DFT results

Calculations on antifluorite Mg2Sn [Fm-3m] with PBEsol yield a lattice constant a of 6.741 Å, a density of 3.627 g/cm³, a mean distance to the nearest neighbour of 2.919 Å and a mean distance from Sn to its 8 nearest neighbours of 2.919 Å. Measurements on Mg2Sn (Fm-3m) find a = 6.765 Å (antifluorite, 298 K) and a density of 3.59 g/cm³ (antifluorite).
Calculations on wurtz-stannite copper zinc silicon sulfide with r2SCAN yield a static dielectric constant of 8.8.